r2SCAN+rVV10 predicts that SrTa2S6 (space group C2/m) has a mean Bader charge (Sr) of 1.59 e, a mean Bader charge (Ta) of 2.21 e and a mean Bader charge (S) of -1.00 e.